When Zr2Ni2Cu2InAl in P-4m2 is calculated with r²SCAN, the partial DOS of Zr 4d states at E_F per eV and Zr atom is 0.66, the partial DOS of Ni 3d states at E_F per eV and Ni atom is 0.44, the partial DOS of Cu 3d states at E_F per eV and Cu atom is 0.15, the partial DOS of In 5s states at E_F per eV and In atom is 0.010, the partial DOS of In 5p states at E_F per eV and In atom is 0.21 and the partial DOS of Al 3p states at E_F per eV and Al atom is 0.29.